Calculated properties

| Compound | Space group | Theory | ρ(300 K) [μΩ cm] |
|---|---|---|---|
| Ba1 Ge1 Pt1 | P213 | r²SCAN | 36.0 |
| Ag5 Eu1 | P6/mmm | GGA-PBEsol | 9.8 |
| Hf1 N3 Zr2 | P-3m1 | PBEsol+SOC | 12.0 |
| Ca2 Ge1 Pd2 | Fdd2 | r²SCAN | 74.0 |
| Al3 Pt2 | P-3m1 | r²SCAN | 6.0 |
| Pd1 Pt2 Sc1 | P4/mmm | r²SCAN | 16.0 |
| Co1 Ni7 | Fm-3m | GGA-PBEsol | 2.0 |
| TiNbCu4 | Immm | r²SCAN | 21.0 |
| Ni5Ge3 | C2/c | GGA-PBEsol | 35.0 |
| Y4TeS3 | P63/mmc | r²SCAN | 62.0 |
| Ru1 Sb2 Zr6 | P-62m | r²SCAN | 130.0 |
| Sb2 Sc3 Te1 | Immm | PBEsol+SOC | 21.0 |
| B4 Ho1 V1 | Pbam | GGA-PBEsol | 40.0 |
| Cu1 Nb4 Si1 | P4/mcc | r²SCAN | 73.0 |
| Ca5 Ge6 Pd6 | Im-3m | r²SCAN | 20.0 |
| Ni4 P2 Zr1 | P42/mnm | r²SCAN | 43.0 |
| Ag1 Ca2 Pd2 | Immm | r²SCAN | 7.2 |
| Ga9 La2 Ru5 | I4/mmm | r²SCAN | 48.0 |
| I3 Zr1 | P63/mcm | PBEsol+SOC | 210.0 |
| L21 Cu2HfAl | - | PBEsol+SOC | 14.0 |
| Ni5 Pt1 | Cmmm | GGA-PBEsol | 3.4 |
| Pt2 Rh1 Sn1 | P4/mmm | r²SCAN | 45.0 |
| Ti3CuO | Cmcm | r²SCAN | 89.0 |
| B1 Dy1 Ni4 | P6/mmm | r²SCAN | 18.0 |